Simulation summary

* Pd1 Si2 Zr2 (space group Immm): PBEsol wavenumber of the lowest-lying optical phonon at the Brillouin zone centre (negative if imaginary) 138.2 cm^-1, electron-phonon interaction constant lambda 0.296, electronic MFP λ_e (T = 300 K) 6.615 nm
* Cd1 S7 Zn6 (space group R3m), +1.8% [11-20]/[0001] shear strain: Stillinger-Weber (force field) wavenumber of the lowest-lying optical phonon at the Brillouin zone centre (negative if imaginary) 31.82 cm^-1
* Be4 Cd2 O1 S1 Te4 (space group C2): r2SCAN wavenumber of the lowest-lying optical phonon at the Brillouin zone centre (negative if imaginary) -233.7 cm^-1
* Al1 B1 N2 (space group Pmc2₁), 4 GPa: PBEsol wavenumber of the lowest-lying optical phonon at the Brillouin zone centre (negative if imaginary) 250.6 cm^-1, mean phonon thermal conductivity κ_ph at a temperature of 300 K 89.16 W/m·K, average κ_L at 300 K (isotopically pure) 90.69 W/m·K